First-principles data

| formula | symmetry | case | theory | result | experiment |
|---|---|---|---|---|---|
| Ga6P5As | P3m1, No. 156 | Ge dopant on a P site (site 5 of 5), 5% Ge doping | r2SCAN | lattice constant a 3.869 Å; lattice constant c 19.22 Å; mean distance from the doped site to its 4 nearest neighbours 2.414 Å; change in volume per atom 0.549 % | - |
| Y2BiO2 | I4/mmm | N substituting for O, under -0.75% of biaxial strain in the (001) plane (on the ordered crystal's own axes), 1 in 10 | PBEsol | lattice constant a 3.808 Å; lattice constant c 13.71 Å; mean distance from the doped site to its 4 nearest neighbours 2.157 Å; change in volume per atom 2.200 % | - |
| SnPb2CGe2 | P3m1, No. 156 | P dopant on a Ge site (next to 4 Pb), 12.5% P doping | PBE | lattice constant a 4.241 Å; lattice constant c 10.56 Å; mean distance from the doped site to its 4 nearest neighbours 2.716 Å; change in volume per atom -0.428 % | - |
| ordered In0.5Ga0.5N | P3m1, No. 156 | C dopant on a N site (site 3 of 6), 1/18 substitution | PBEsol | lattice constant a 3.354 Å; lattice constant c 16.52 Å; mean distance from the doped site to its 4 nearest neighbours 1.999 Å; change in volume per atom 0.451 % | - |
| CsSrCl3 | Cmcm | - | PBEsol | lattice constant a 4.302 Å; lattice constant b 14.36 Å; lattice constant c 10.75 Å; density 3.270 g/cm³; mean distance to the nearest neighbour 2.969 Å; shortest distance between two atoms 2.834 Å | - |
| GdPd2P2 | I4/mmm, No. 139 | Ni dopant on a Pd site, 1/10 substitution | PBE | lattice constant a 4.104 Å; lattice constant c 9.884 Å; mean distance from the doped site to its 4 nearest neighbours 2.334 Å; change in volume per atom -1.424 % | - |
| MgSO4 | Pnma | N substituting for O (site 2 of 3), 3.12% N | PBEsol | lattice constant a 8.626 Å; lattice constant b 6.690 Å; lattice constant c 4.767 Å; mean distance from the doped site to its nearest neighbour 1.562 Å; change in volume per atom 0.794 % | - |
| PbMgSSe | R3m | Au substituting for Pb, 1 in 7 | PBEsol | lattice constant a 3.966 Å; lattice constant c 20.25 Å; mean distance from the doped site to its 6 nearest neighbours 2.700 Å; change in volume per atom 0.372 % | - |
| GeSb2Te4 | R3m | I substituting for Te (next to 3 Ge and 3 Sb), 6.25% I | rev-vdW-DF2 | lattice constant a 4.318 Å; lattice constant c 40.85 Å; mean distance from the doped site to its 6 nearest neighbours 3.242 Å; change in volume per atom 0.768 % | - |
| ordered Sn0.5Ge0.25Si0.25O2 | Cmmm, No. 65 | In dopant on a Ge site, 1/4 substitution | r2SCAN | lattice constant a 6.415 Å; lattice constant b 6.493 Å; lattice constant c 6.064 Å; mean distance from the doped site to its 6 nearest neighbours 2.126 Å; change in volume per atom 2.290 % | - |
| BaIn4Si3 | P4/mmm, No. 123 | - | PBE | lattice constant a 4.758 Å; lattice constant c 9.287 Å | - |
| KCdCl3 | Pm-3m, No. 221 | - | PBE | lattice constant a 5.241 Å; density 2.974 g/cm³; mean distance to the nearest neighbour 2.838 Å; mean distance from K to its 12 nearest neighbours 3.706 Å | KCdCl3 (E24, Pnma): density = 3.33 g/cm³ |
| ScGaAlN3 | I4mm, No. 107 | Sn dopant on an Al site, biaxial ε_∥ = -2% on (001), doping level 1/5 | PBEsol | lattice constant a 2.987 Å; lattice constant c 13.30 Å; mean distance from the doped site to its 6 nearest neighbours 2.185 Å; change in volume per atom 3.546 % | - |
| ordered Hf0.5Zr0.5Si2 | Amm2, No. 38 | - | PBE | lattice constant a 3.666 Å; lattice constant b 3.696 Å; lattice constant c 14.71 Å; density 6.367 g/cm³; mean distance to the nearest neighbour 2.578 Å; shortest distance between two atoms 2.418 Å | - |
| NbSiC2 | P3m1, No. 156 | Ga dopant on a Si site (site 1 of 3), 1/9 substitution | r2SCAN | lattice constant a 3.239 Å; lattice constant c 16.37 Å; mean distance from the doped site to its 4 nearest neighbours 2.093 Å; change in volume per atom 0.925 % | - |
| ordered In0.5Ga0.5S0.5Se0.5 | P3m1, No. 156 | Pb dopant on a Ga site (next to 1 Ga and 3 S), 1/8 substitution | PBE+D3(BJ) | lattice constant a 3.867 Å; lattice constant c 16.11 Å; mean distance from the doped site to its 4 nearest neighbours 2.727 Å; change in volume per atom 2.750 % | - |
| TaNbCN | P3m1, No. 156 | F dopant on a N site, 11.1% F-doped, at a (0001) biaxial strain of -2.4% (ordered structure's axes) | PBE | lattice constant a 3.189 Å; lattice constant c 6.085 Å; mean distance from the doped site to its 4 nearest neighbours 2.426 Å; change in volume per atom 0.787 % | - |
| Ag2PbO2 | C2/c | N substituting for O, 25% N | PBE | lattice constant a 8.804 Å; lattice constant c 6.205 Å; mean distance from the doped site to its 4 nearest neighbours 2.202 Å; change in volume per atom 0.503 % | - |
| Ca2AuAgSb4 | P-4m2, No. 115 | - | PBEsol | lattice constant a 4.428 Å; lattice constant c 9.824 Å | - |
| ilmenite-type LiNbO3 | R-3, No. 148 | Ge dopant on a Nb site, 1/8 substitution | PBEsol | lattice constant a 5.167 Å; lattice constant c 14.13 Å; mean distance from the doped site to its 6 nearest neighbours 1.918 Å; change in volume per atom -1.157 % | - |
| PtMoSe3Te | P3m1 | As substituting for Te, 1 in 4 | rev-vdW-DF2 | lattice constant a 3.474 Å; lattice constant c 12.40 Å; mean distance from the doped site to its 3 nearest neighbours 2.577 Å; change in volume per atom -3.345 % | - |
| MgGeSn2O6 | R3 | - | PBE | lattice constant a 5.452 Å; lattice constant c 14.79 Å; density 5.628 g/cm³; mean distance to the nearest neighbour 2.095 Å; mean distance from Sn to its 6 nearest neighbours 2.116 Å | - |
| Hf2InC MAX phase | P63/mmc | Sn substituting for In, under +1.5% of biaxial strain in the (0001) plane (on the ordered crystal's own axes), 12.5% Sn | PBE | lattice constant a 3.374 Å; lattice constant c 14.73 Å; mean distance from the doped site to its 12 nearest neighbours 3.259 Å; change in volume per atom -0.263 % | - |
| TaMo4 | - | (0001) film, about 14 Å thick ({111} on the underlying cubic axes) | PBEsol | lattice constant a 4.467 Å; mean distance to the nearest neighbour 2.621 Å; height between the outermost atoms 12.16 Å | - |